Task: estimate the PBEsol on r2SCAN geometries result for vacancy-mediated migration of Re in TiSi2 (Cmcm, no. 63) (on Ti's site, paired with a vacancy of Ti, axes a < c < b) (remark: the same calculation in r2SCAN missed its lab check; an upper bound).
Answer: activation energy of diffusion at a fixed vacancy concentration 4.40 eV